Computed values

Compound, Space group, System, Functional, Remark, E_vac − E_VBM [eV]
TaAlN2, P3m1, "(11-20) surface, 9.3 Å film", TASK, -, 2.8
ordered W0.5Mo0.5SSe, -, "N incorporated on the S sublattice (next to 2 Mo and 1 W) in a sheet, on 1 of 12 sublattice sites", r2SCAN, doubtful, 5.1
MgAg2GeS4, I-4, "(100) surface, 14.1 Å film", LDA, -, 6.3
ordered Cd0.8Zn0.2Se0.2Te0.8, "Cm, #8", "(010) facet, 4.5 Å thick film", PBEsol, -, 5.4
NaCuC2, P4/mmm, "(110) surface, 13.1 Å film", HSE06, -, 6.0
BaSrCdPBi, Cmc21, "(100) surface, 6.9 Å film", r2SCAN, -, 3.5
Cd3Zn2S2Te3, Imm2, "(100) surface, 6.4 Å film", PBEsol, -, 5.0
K2MgGeSe4, -, "(100) film, about 12 Å thick (on the ordered crystal's own axes), with S for the outermost Se", r2SCAN, -, 6.0
YGaN2, P3m1, "(11-20) surface, 3.5 Å film", r2SCAN, -, 3.7
ordered K0.5Na0.5C, "Pnma, #62", "(010) facet, 5.4 Å thick film", PBEsol, -, 4.1
ordered SnS0.5Se1.5, "P-1, #2", "ultrathin sheet, layer number N = 1", rev-vdW-DF2, -, 6.3
lithium lanthanum arsenide (Li3LaAs2), "P-3m1, #164", "(10-10) facet, 7.5 Å thick film", HSE06, -, 4.0